Calculated properties

amorphous InGaZnO4 (cooled at 3 K/ps), O atom (bonded to 2 In, 1 Ga and 1 Zn; to 2 In and 1 Ga without the defect; 3.92 Å from the defect) at interstitial H (charge -1; as a hydroxyl; nearest metals Zn at 2.3 Å, Zn at 2.6 Å, Zn at 2.6 Å, In at 2.7 Å and Zn at 2.9 Å); r2SCAN (remark: not checked against measurements; a learned potential made the glass; metals trap two of the electrons, and in HSE06 such forms are almost never as stable as charge +1; includes a lasting rearrangement of the glass; without the cell's charged background, about 0.2 eV higher per unit of positive charge; with the core hole its sign may differ); initial-state O 1s binding-energy shift (relative to its element's mean in the defect-free film): -0.23 eV; initial-state O 1s binding-energy shift (relative to the same atom without the defect): 0.41 eV